{"formula": "monoclinic CuV3O8", "sg": "C2/m", "case": "-0.5% biaxial strain in the (010) plane", "xc": "GGA-PBEsol", "remark": "doubtful", "strain energy Es [meV atom⁻¹]": 0.159, "mean biaxial stress (tension positive) [GPa]": -0.379}